When Cu$_2$HfN$_2$ [P$\bar{3}$m1, No. 164] is calculated with HSE06, the computed band gap is 0.5 eV.
We ran HSE06 on BiAu2InO4 [C2/c] and found that its computed band gap is 2.4 eV.
We ran r2SCANh on BaGe$_2$S$_5$ [P31m, No. 157] and found that its computed band gap is 2.6 eV.
We ran r2SCAN on AuGeAs [C2, No. 5] and found that its computed band gap is 0.3 eV.